We ran r2SCAN+D3(BJ) on the (110) tetragonal Na$_{3}$Cl$_{2}$Br surface (space group #139) (slab thickness = 8.6 Å) and found that its ionization energy is 6.84 eV. We ran HSE06@PBE on a (110) film of InAs (about 9 Å thick, with N for the outermost As) and found that its ionization energy is 5.20 eV.